DFT results

Cu2InBSe4 [Fmm2] by DFT-PBEsol (remark: doubtful: it relaxed to a cell whose proportions differ from the given one's by over 8%) => energy relative to the ordered I-4 structure -7.208 meV per atom